Calculated properties

PtSSi, (100)-oriented slab, thickness ~9 Å, O replacing the outermost S atoms by N12-SX → EA 4.59 eV
PdScSi(001) surface [Pnma, #62], slab thickness = 14.9 Å by r²SCAN+SOC → E_vac − E_F 3.35 eV